DFT results

B2 RuZr
functional: SCAN
density of states within about 0.2 eV of the Fermi level: 0.238 states/eV per atom
mean Fermi velocity: 7.697 10⁵ m/s

cubic PtNi (Pm-3m)
functional: DFT (LDA)
density of states within about 0.2 eV of the Fermi level: 1.729 states/eV per atom